Calculated properties

When chalcopyrite-type ZnSnSb2 is calculated with r²SCAN, the cell volume per atom is 31.6 Å³/atom.